DFT results

[r²SCAN molecular dynamics] BN, recoiling N atom, hexagonal BN structure, bonded to 3 B, 192-atom cell at 0 K, at r2SCAN+rVV10's lattice, kicked along [0 -1 1 0.32], 63° from pointing at a bonded neighbour, on a line that passes 1.2 Å from the B atom 2.6 Å ahead (remark: not checked against measurements; from the kinematics of one head-on collision with a free atom): threshold H ion energy for any lasting displacement damage = 94.6 eV, threshold He ion energy for any lasting displacement damage = 34.3 eV, threshold B ion energy for any lasting displacement damage = 24.1 eV, threshold F ion energy for any lasting displacement damage = 24.3 eV, threshold Ar ion energy for any lasting displacement damage = 30.8 eV, threshold As ion energy for any lasting displacement damage = 44.6 eV
[r²SCAN molecular dynamics] aluminum arsenide (AlAs) (F-43m), Al primary knock-on atom (PKA), struck atom coordinated to 4 As, 144 atoms per cell, 0 K, momentum transfer along [1 1 0.17], 28° off the direction to a bonded atom, Al lying 4.0 Å downrange at a lateral offset of 0.5 Å (remark: not checked against measurements; from the kinematics of one head-on collision with a free atom): threshold H ion energy for any lasting displacement damage = 118 eV, threshold He ion energy for any lasting displacement damage = 36.4 eV, threshold B ion energy for any lasting displacement damage = 20.1 eV, threshold F ion energy for any lasting displacement damage = 16.9 eV, threshold Ar ion energy for any lasting displacement damage = 17.0 eV, threshold As ion energy for any lasting displacement damage = 21.1 eV
[r²SCAN molecular dynamics] SiC (P63mc), recoiling C atom, 4H polytype, on one of the polytype's inequivalent sites, bonded to 4 Si, 192-atom cell at 0 K, kicked along [-1 0.52 0.48 0.73], 45° from pointing at a bonded neighbour, on a line that passes 0.9 Å from the Si atom 4.3 Å ahead (remark: not checked against measurements; from the kinematics of one head-on collision with a free atom): threshold H ion energy for any lasting displacement damage = 91.0 eV, threshold He ion energy for any lasting displacement damage = 34.7 eV, threshold B ion energy for any lasting displacement damage = 26.1 eV, threshold F ion energy for any lasting displacement damage = 27.4 eV, threshold Ar ion energy for any lasting displacement damage = 36.6 eV, threshold As ion energy for any lasting displacement damage = 54.6 eV
[r²SCAN molecular dynamics] hafnia (HfO2), Hf primary knock-on atom (PKA), baddeleyite-type P2_1/c (a < b < c, β = 99°), 7-fold coordinated by O, 192 atoms, T = 0 K, PKA direction [-1 0.71 -0.52], 22° from the direction toward a bonded neighbour, passing 0.8 Å from the O atom 4.9 Å ahead (remark: this method missed its lab check in oxides; from the kinematics of one head-on collision with a free atom): threshold H ion energy for any lasting displacement damage = 1390 eV, threshold He ion energy for any lasting displacement damage = 362 eV, threshold B ion energy for any lasting displacement damage = 144 eV, threshold F ion energy for any lasting displacement damage = 89.4 eV, threshold Ar ion energy for any lasting displacement damage = 52.0 eV, threshold As ion energy for any lasting displacement damage = 37.3 eV